crystal & system & theory & remark & binding energy of F (positive for bound) referenced to the F interstitial 4.9 Å deep in GaN, E_F at midgap of GaN [eV] & E_b (positive = bound) vs. F_i at 4.9 Å depth in GaN, E_F = E_CBM of GaN [eV] \\
\hline
an N dangling bond (backed by three Ga) with added F near the interface of Si3N4 on the polar faces of GaN & 1.1 Å into the GaN from interface 2, the N face, (000-1), of GaN against Si3N4 & DFT-r2SCAN & one site in one model; the site was built around H, so may be tight; a lower structure may be missing; the passivant doesn't stay bonded at the defect; the defect moves or rebonds away from this site; its depth differs with its charge; not checked against measurements & 2.59 & 2.57 \\